CdS [R3m], Bi substituting for S (site 3 of 3), 1 in 12 / LDA (remark: doubtful: it includes the strain energy of another functional's geometry) / substitution energy E_sub 2.96 eV
B20 NiSi, point defect Ti_Ni, 1/16 substitution / PBEsol / substitution energy E_sub -0.37 eV
YSc3Cu4 [P4/mmm], point defect Zr_Sc (site 3 of 3), 1/12 substitution / HSE06 / substitution energy E_sub 0.36 eV
pyrochlore In2Ge2O7, point defect Sr_In, 1/8 substitution / HSE06 (remark: doubtful: the cell isn't fully relaxed) / substitution energy E_sub -0.30 eV
Ta3WO6 [R3], point defect Hf_Ta (site 3 of 3), 1/12 substitution / PBEsol / substitution energy E_sub -1.79 eV
Sc5C [R-3m], point defect B_C, 1/4 substitution / PBEsol / substitution energy E_sub 1.64 eV
Y8GaSe4S3 [R-3m], I substituting for Se (site 2 of 2), 1 in 8 / LDA (remark: doubtful: it includes the strain energy of another functional's geometry) / substitution energy E_sub 1.76 eV
PbZrO3 [Pbam], S substituting for O (site 5 of 5), 1 in 24 / HSE06 (remark: doubtful) / substitution energy E_sub 2.80 eV
AgHg2AlTe4 [I-42m], point defect Au_Hg, 1/8 substitution / r2SCAN+D4 (remark: doubtful: it includes the strain energy of another functional's geometry) / substitution energy E_sub 0.77 eV
Mg2YBiO6 [R3], point defect W_Bi, 1/4 substitution / vdW-DF-C09 (remark: doubtful: it includes the strain energy of another functional's geometry) / substitution energy E_sub -5.85 eV
MgCd2Zn3Te6 [Pm], point defect Ga_Zn (site 3 of 3), 1/12 substitution / SevenNet-0 (machine-learned potential) / substitution energy E_sub 0.30 eV
Ba3CaRh2O9 [P-3m1], point defect C_O (next to 1 Rh), 1/18 substitution / SevenNet-0 (machine-learned potential) / substitution energy E_sub 5.22 eV
MgCd4HgTe6 [Cm], point defect P_Te (site 1 of 6), 1/18 substitution / r2SCAN+D4 / substitution energy E_sub 1.61 eV
BC8 Si, point defect Ge_Si, 1/64 substitution / PET-OMAD-S (machine-learned potential) / substitution energy E_sub 0.16 eV
Cu3AsSe4 [P-43m], point defect P_Se, 1/16 substitution / r2SCAN / substitution energy E_sub 0.57 eV
ordered Fe2CoSn0.5Si0.5 [P-4m2], point defect Ru_Fe (13-fold site), 1/16 substitution / r2SCAN / substitution energy E_sub -0.49 eV
triclinic CaGe2O5, point defect Re_Ca, 1/4 substitution / r2SCAN+rVV10 / substitution energy E_sub 9.78 eV
Cd3SbClI2 [Pm], point defect Se_I (2-fold site), 1/8 substitution / r2SCAN+D4 (remark: doubtful: it includes the strain energy of another functional's geometry) / substitution energy E_sub 1.33 eV
Nb2PtSi2 [P4/mbm], Au substituting for Pt, 1 in 6 / LDA (remark: doubtful: it includes the strain energy of another functional's geometry) / substitution energy E_sub 1.48 eV
Ba2CaAl2P4 [P-1], point defect Lu_Ca, 1/4 substitution / r2SCAN+SOC / substitution energy E_sub -0.08 eV
LaCuOTe [P4/nmm], point defect As_Te, 1/8 substitution / r2SCAN+rVV10 (remark: doubtful: it includes the strain energy of another functional's geometry) / substitution energy E_sub 0.51 eV
ordered W0.75Mo0.25S1.75Se0.25 [Pm], point defect P_S (site 6 of 7), 1/28 substitution / PET-OMat-S (machine-learned potential) (remark: doubtful: it includes the strain energy of another functional's geometry) / substitution energy E_sub 1.37 eV
Ti2TaW2N5 [P3m1], P substituting for N (next to 3 Ta and 3 Ti), 1 in 20 / r2SCAN / substitution energy E_sub 3.48 eV
Mg3MnN3 [Cmcm], point defect P_N (6-fold site), 1/12 substitution / MACE-MPA-0 (machine-learned potential) (remark: doubtful: it relaxed to a cell whose proportions differ from the given one's by over 8%) / substitution energy E_sub 1.61 eV
VIr3 [Pm-3m], Nb substituting for V, 1 in 8 / PBEsol / substitution energy E_sub -0.36 eV
L12 MnPt3 [Pm-3m], Pd substituting for Mn, 1 in 8 / PET-OMat-S (machine-learned potential) / substitution energy E_sub 1.42 eV
Ti4Pd [I4/mmm], point defect Ta_Ti (next to 1 Pd and 13 Ti), 1/20 substitution / PBEsol / substitution energy E_sub -0.03 eV
cubic K2LiAlH6, point defect Sr_K, 1/8 substitution / PBEsol (remark: doubtful) / substitution energy E_sub 0.03 eV
CuSbF6 [P-31c], point defect Ni_Cu, 1/6 substitution / r2SCAN / substitution energy E_sub -0.47 eV
Hf2Ti2BiSb [I4mm], point defect Ga_Sb, 1/5 substitution / PBEsol / substitution energy E_sub 0.10 eV
B1 TaC, point defect Ti_Ta, 1/27 substitution / PBEsol / substitution energy E_sub -0.90 eV
Cu3NiTe4 [P-43m], point defect Se_Te, 1/16 substitution / PET-OMat-S (machine-learned potential) / substitution energy E_sub -0.22 eV